Simulation summary

| compound | space group | system | method | remark | result |
|---|---|---|---|---|---|
| hexagonal AlV2C | P6_3/mmc | 1/3[11-20](0001) slip, interplanar spacing 2.16 Å at the slip plane | RPBE on r2SCAN geometries | not checked against measurements | unstable stacking energy, atoms relaxed laterally as well as along the fault normal 927 mJ/m² |
| process NOI(g) + e⁻ → NI(g) + O⁺(g) + 2e⁻ | - | - | B2GP-PLYP-D3(BJ)//ωB97X-D3(BJ) | not checked against measurements | 0 K thermochemical threshold energy 19.06 eV |
| clean (110) surface of NiAl | - | F atom (bonded to 2 Al of the surface) of reacted CF2 (split into CF (on Al and Ni) and F (on Al)), θ = 1.08 nm⁻² | PBEsol ΔSCF on r2SCAN+rVV10 geometries | not checked against measurements; other products may be lower | ΔEB(F 1s) relative to C-bonded F in CF2 gas with the surface's pre-adsorption work function added -5.85 eV |
| excess oxygen atom in a-TiSi | - | energetically most favourable site in one cell, with titanium neighbours 1.94, 1.98, 1.99 and 2.02 Å away, ZPVE omitted | r2SCAN | not checked against measurements; a learned potential made the glass | solution energy E_sol at the lowest-energy site (per atom, referenced to triplet O2 gas) -4.07 eV |
| orthorhombic CuSe2 | - | r2SCAN-relaxed structure, c < a < b | r2SCAN | - | mean Fermi velocity vF 6.11 ×10⁵ m/s |
| bare monoclinic ZrO2(-111) | - | surface O atom (bonded to 2 Zr, and to C of the adsorbate; level with the adsorbate-free surface's top heavy atom) beside intact adsorbed acetylacetone (enol), coverage 0.75 per nm² | PBEsol ΔSCF on r2SCAN+rVV10 geometries | its lab check passed, but had no case like this; at best metastable, as a reacted form is lower | O 1s core-level binding energy (CLBE, from the surface's pre-adsorption vacuum level, aligned to one measured peak) 536.25 eV; O 1s relative binding energy (substrate line set to zero) 0.91 eV |
| a-InGaZnO4 (cooling rate 270 K/ps) | - | In atom (neighbours O at 2.08, 2.15, 2.18 and 2.38 Å; nearest metal Ga at 2.99 Å; 1.13 Å from the defect) with the most spin in its sphere at an O vacancy (charge +1; the missing O was bonded to 2 In and 1 Ga; nearest metals In at 1.1 Å, In at 2.4 Å, Ga at 2.9 Å, Ga at 3.3 Å and Zn at 3.7 Å) | LAK on r2SCAN geometries | not checked against measurements; a learned potential made the glass; the structure isn't a minimum in HSE06; the isotropic part lacks core polarization; this form is never the stable one in HSE06 | A_iso(¹¹⁵In) 3016 MHz; ¹¹⁵In hyperfine coupling tensor principal component (smallest in magnitude) 2950 MHz; principal ¹¹⁵In hyperfine coupling constant of intermediate magnitude 2956 MHz; largest-magnitude principal value of the ¹¹⁵In hyperfine tensor 3143 MHz |
| the gas-phase reaction RuF3 + SiH4 → RuHF2 + SiH3F | - | - | ωB97M(2)//PBE0-D3(BJ) | not checked against measurements | heat of reaction at 298 K (ΔH, negative if exothermic) -155.9 kJ mol⁻¹ |
| the B20 CoSi(001) / 4 atomic planes of hcp Ru(0001) / B20 CoSi(001) junction | - | listed from the bottom up, matched at 5:15:5 surface cells, strained by up to 1.7%, each crystal's close-packed rows turned from the last one's by 3° then 3° | r2SCAN + Landauer transport | this method missed its lab check on sharp joins of pure metals; an idealized interface; sensitive to the cell, as the crystal has few channels | spin-up specific resistance 95.5 fΩ m²; specific resistance for spin-down electrons 112 fΩ m² |
| cubic Ta | Im-3m | freestanding 0.57-nm-diameter nanowire oriented along the [111] direction, 4 atoms per period | RPBE on rescaled r2SCAN geometries | this method missed its lab check on elements' work functions; partly reconstructed from the ideal cut | work function 3.74 eV |
| gas-phase reaction [ZnHF]2 → 2 ZnHF | - | - | ωB97M(2)//PBE0-D3(BJ) | not checked against measurements | dissociation enthalpy at 298 K 122.6 kJ mol⁻¹ |
| a-In–Ga–Zn–O with cation ratio In:Ga:Zn = 2:1:1 | - | In atom (neighbours O at 2.12, 2.13, 2.15, 2.16 and 2.28 Å; nearest metal In at 3.08 Å; 2.23 Å from the defect) at an O vacancy (charge +1; the missing O was bonded to 2 In and 1 Ga; nearest metals In at 1.9 Å, Ga at 2.2 Å, In at 2.2 Å, Zn at 3.8 Å and In at 3.9 Å) | HSE06 on r2SCAN geometries | not checked against measurements; a learned potential made the glass; this method's Ga and In couplings were 30 to 70% too small in two measured radicals; the isotropic part lacks core polarization; this form is never the stable one in HSE06 | A_iso(¹¹⁵In) 112 MHz; ¹¹⁵In hyperfine coupling tensor principal component (smallest in magnitude) 94.0 MHz; principal ¹¹⁵In hyperfine coupling constant of intermediate magnitude 95.0 MHz; largest-magnitude principal value of the ¹¹⁵In hyperfine tensor 146 MHz |